Computed values

HSE06 hybrid DFT predicts that the monoclinic TiAg2Cu3Al4(010) surface (space group #8) (8.3-Å-thick slab) has an E_vac − EF of 4.3 eV.
optPBE-vdW predicts that the orthorhombic Ag2In(100) surface (space group #62) (11.9-Å-thick slab) has an E_vac − EF of 4.4 eV.
WC gives the orthorhombic AuAg4Al(100) surface (space group #65) (7.8-Å-thick slab) an E_vac − EF of 4.3 eV.
r2SCAN meta-GGA predicts that the (001) surface of Rb2MnCu2Te4 (space group C2/m) (9.6 Å film) has an E_vac − EF of 4.2 eV.
r2SCAN+SOC predicts that the L10 AuCu(101) surface (11.1-Å-thick slab) (remark: doubtful) has an E_vac − EF of 5.0 eV.
r2SCAN+rVV10 gives the tetragonal MgPd5Ag4(101) surface (space group #123) (6.2-Å-thick slab) an E_vac − EF of 4.4 eV.
DFT-LDA gives the tetragonal CaNi4Si6(001) surface (space group #121) (4.2-Å-thick slab) an E_vac − EF of 4.9 eV.
OFR2 gives the triclinic Sn2HgBi2(001) surface (space group #2) (17.2-Å-thick slab) an E_vac − EF of 4.0 eV.
HSE03 predicts that the tetragonal RhSn4(110) surface (space group #142) (6.6-Å-thick slab) has an E_vac − EF of 4.4 eV.
BEEF-vdW gives the monoclinic Ga2AsSb(100) surface (space group #4) (11.4-Å-thick slab) an E_vac − EF of 4.6 eV.
rev-vdW-DF2+U gives the (100) surface of rutile CrO2 (space group P42/mnm) (11.0 Å film) an E_vac − EF of 7.0 eV.
r2SCAN+SOC predicts that the tetragonal AuCu4(110) surface (space group #87) (16.5-Å-thick slab) has an E_vac − EF of 4.3 eV.
r2SCAN+SOC predicts that the (100) surface of LaCu2GaGe (space group P4/nmm) (6.3 Å film) has an E_vac − EF of 3.7 eV.
DFT-LDA gives the tetragonal VMn2Zn(110) surface (space group #123) (4.1-Å-thick slab) (remark: doubtful) an E_vac − EF of 4.5 eV.
HSEsol gives the cubic Sc6Ga2N(111) surface (space group #225) (15.0-Å-thick slab) an E_vac − EF of 3.9 eV.
BLYP predicts that the (11-20) surface of FeCo2Ni (space group R3m) (3.7 Å film) has an E_vac − EF of 3.6 eV.
r2SCAN meta-GGA predicts that the tetragonal TiTa2Si2(100) surface (space group #127) (9.9-Å-thick slab) has an E_vac − EF of 4.3 eV.
mBEEF predicts that the hexagonal Hf2AlB6(10-10) surface (space group #191) (9.2-Å-thick slab) has an E_vac − EF of 4.4 eV.
rVV10 gives an atomically thin sheet of monoclinic HfTaSe2Te2 (space group #10) (3L) an E_vac − EF of 4.7 eV.
r2SCAN+rVV10+SOC predicts that the (100) surface of La3GeN (space group P4/mbm) (10.5 Å film) has an E_vac − EF of 2.2 eV.
r2SCAN meta-GGA predicts that an atomically thin sheet of trigonal MnSeF (space group #156) (3L) (remark: doubtful) has an E_vac − EF of 5.6 eV.
r2SCAN meta-GGA predicts that the tetragonal Y5SnS4(110) surface (space group #87) (12.5-Å-thick slab) has an E_vac − EF of 2.1 eV.
HSE06 hybrid DFT gives the tetragonal Gd2Pd2In(100) surface (space group #127) (3.8-Å-thick slab) an E_vac − EF of 2.9 eV.
DFT (PBEsol) gives the tetragonal Ag9Cu(110) surface (space group #123) (8.1-Å-thick slab) an E_vac − EF of 4.4 eV.